DFT results

formula & space group & system & method & remark & result \\
\hline
model ruthenium native oxide, disordered RuO$_{2}$ on Ru(0001), OH density 3.8 per nm² & - & reaction MoCl5 → MoCl4* + Cl*, 1.57 nm² surface unit cell & rev-vdW-DF2//r2SCAN+rVV10 & r2SCAN+rVV10 missed its lab check on barriers; a lower path may exist; its electronic state is in doubt; one patch of a glass that a learned potential made; other bonds change too & transition-state level, with the zero of energy at the separated reactants -1.75 eV \\
5-layer stack of WS2 in AbA BcB CaC AbA CaC stacking & - & stacking listed bottom to top, anions in uppercase & r2SCAN+rVV10 & not checked against measurements & interlayer binding energy per van der Waals gap 22.32 meV/Å² \\
near-interface V_O, monoclinic HfO$_{2}$(001) on amorphous SiO$_{2}$ & - & 2.2 Å into the amorphous SiO2 from interface 1, total charge 0, reaction: Si-Si + H2 → Si-H + H-Si & HISS & one path at one site in one model; an end point may not be fully relaxed; may include a change elsewhere in the stack; the path dips below its end; not checked against measurements & reaction energy ΔE$_{r}$ (E$_{FS}$ − E$_{IS}$) -0.66 eV \\
α-GaN & - & vacancy on the gallium sublattice (VGa), charge -1, spin 1, about Cs symmetry, nucleus: N with 3 Ga at 1.86 to 1.87 Å, 3.48 Å from the atom with the most spin, mean of 2 alike & HSE & - & ¹⁴N HFC principal value A$_{ii}$ (lowest in magnitude) 2.06 MHz; nitrogen-14 hyperfine interaction tensor eigenvalue with the middle absolute value 2.38 MHz; largest-magnitude principal component of the nitrogen-14 hyperfine interaction 6.98 MHz; core-polarization correction to the ¹⁴N Fermi-contact hyperfine coupling -1.66 MHz \\
amorphous MoO$_{3}$ slab with a surface OH density of 4.1 per nm², modeling the native oxide on molybdenum & - & reaction [C6H5N]H* + MoO2Cl2 → [C6H5N]MoO2Cl* + HCl at a full inhibitor layer of aniline (bound by aniline + OH* → C6H6N* + H2O; 2.7 per nm²), less one molecule per cell,, 1.46 nm² supercell, gas pressure 10 Pa & transition-state theory on r2SCAN+rVV10 & not checked against measurements; a structure isn't fully relaxed; from a constrained structure, not a true saddle; one patch of a glass that a learned potential made; with estimated vibrations & lg(r$_{net}$ / s⁻¹) per site, competing pathways excluded, T = 250 °C -4.9; lg(r$_{net}$ / s⁻¹) per site, competing pathways excluded, T = 400 °C -3.8; lg(r$_{net}$ / s⁻¹) per site, competing pathways excluded, T = 550 °C -3.1 \\
one Mo atom on free-standing monolayer 1H-MoTe2 with O in place of one Te of the upper face & - & - & r2SCAN+rVV10 & this method missed its lab check & adsorption energy at the most stable site, relative to the isolated atom (positive = bound) 3.91 eV; transition-state energy for penetration relative to the free atom -0.16 eV; energy at the most stable site relative to bulk Mo 2.08 eV; energy at the through-sheet saddle point with respect to bulk molybdenum 5.83 eV; ΔE$_{min}$ (ref. adatom on pristine sheet) -2.87 eV; transition-state energy for passing through the sheet, relative to an adatom on the pristine sheet 0.88 eV \\
TiAlN$_{2}$ & I4$_{1}$/amd, tetragonal & H bound to the Ti vacancy, H neighboring 1 N, after a single Al hop from its own site to one normally held by Ti, counting the energy to form the vacancy, H$_{2}$ gas as H source, removed Ti sent to its elemental reservoir & PBEsol on rescaled r2SCAN geometries & not checked against measurements & E$_{sol}$ (no ZPE) 3.10 eV; solution energy with zero-point vibrational energy (ZPVE) evaluated at the r2SCAN level 3.27 eV \\
Re on Mo's site in free-standing monolayer 2H-MoTe2 & - & - & HSE & such sites, shapes and spins missed their lab check & N_↑ − N_↓ (q = +1) 0.0 μB; nearest-neighbour Re–Te distance in charge state +1 2.68 Å; atomic charge of Re by Bader partitioning, total charge +1 0.12 e; N_↑ − N_↓ (q = 0) 1 μB; nearest-neighbour Re–Te distance in charge state 0 2.64 Å; atomic charge of Re by Bader partitioning, total charge 0 0.16 e \\